{"formula": "Co2NiSi6", "sg": "C2/m", "case": "Immm order", "xc": "MACE-MPA-0 (machine-learned potential)", "V/N [Å^3/atom]": 13}